Computed values

triclinic PuRb2HCl6 in P-1, no. 2
functional: r2SCAN+rVV10
separation of the two highest valence bands in the VBM spin channel: 0.18 eV
absolute energy difference between the majority- and minority-spin VBMs: 2.27 eV

orthorhombic U3CeO8 in Cmmm, no. 65
functional: r2SCAN+U
number of 5f electrons per uranium atom in filled states: 2.6
mean energy of the filled uranium 5f states measured from the Fermi level: -2.02 eV
number of 2p electrons per oxygen atom in filled states: 4.7
mean energy of the filled oxygen 2p states measured from the Fermi level: -4.56 eV

orthorhombic Fe4Ba2CP3 in Amm2, no. 38
functional: r²SCAN
remark: metallic, and in good metals electrons carry most of the heat
bulk modulus divided by modulus of rigidity: 1.40
longitudinal acoustic velocity: 4.88 km s⁻¹
transverse elastic wave velocity v_t: 2.95 km s⁻¹
Debye velocity: 3.26 km s⁻¹
Debye temp.: 372 K
minimum phonon thermal conductivity: 0.88 W m-1 K-1

orthorhombic IrNiFe6 in Cmmm, no. 65
functional: r²SCAN
heat of formation: -0.10 eV atom⁻¹

monoclinic Ga2Ba2Ge2P in C2/m, no. 12
functional: r²SCAN
remark: metallic, and in good metals electrons carry most of the heat
bulk modulus divided by modulus of rigidity: 1.80
longitudinal acoustic velocity: 3.79 km s⁻¹
transverse elastic wave velocity v_t: 2.14 km s⁻¹
Debye velocity: 2.38 km s⁻¹
Debye temp.: 241 K
minimum phonon thermal conductivity: 0.52 W m-1 K-1

rhombohedral In2Ni9Mg in R-3m, no. 166
functional: r²SCAN
magnetic polarization J: 0.28 T
spin polarization at the Fermi level: -55 %

monoclinic Ni3La3Si in C2/m, no. 12
functional: r²SCAN
bare intraband plasma frequency ħω_p: 2.62 eV
smallest principal Drude plasma energy ħω_p: 1.77 eV
lowest plasmon energy ħω_pl: 12.74 eV
localised surface plasmon Q factor (−ε_1/ε_2) for 633 nm light: 0.18
solar energy absorption of an opaque layer: 41 %
daylight transmittance of a 10 nm film: 25 %

Nb2Rh2GaSb in I-42d
functional: r²SCAN
niobium electric field gradient (V_zz): -2.25 ×10²¹ V/m²
electric field gradient asymmetry η at the niobium nucleus: 0.98
magnitude of the Nb quadrupole coupling constant: 17.4 MHz
highest Nb NQR frequency: 2.66 MHz
rhodium electric field gradient (V_zz): -4.53 ×10²¹ V/m²
electric field gradient asymmetry η at the rhodium nucleus: 0.98

hexagonal Al3AuIr2Zr3 in P-62m, no. 189
functional: r²SCAN
heat of formation: -0.89 eV atom⁻¹

RhZn2Ge in P63/mmc
functional: r²SCAN
bare intraband plasma frequency ħω_p: 5.64 eV
smallest principal Drude plasma energy ħω_p: 2.49 eV
lowest plasmon energy ħω_pl: 16.51 eV
solar energy absorption of an opaque layer: 45 %
daylight transmittance of a 10 nm film: 24 %
width of the photon-energy range with hyperbolic dispersion: 0.29 eV

rhombohedral CsIO3 (cesium iodate) in R3m, no. 160
functional: r²SCAN
bulk elastic modulus: 23 GPa

tetragonal AgIr5La8 in I-4, no. 82
functional: r²SCAN
DOS at E_F: 0.27 per eV per atom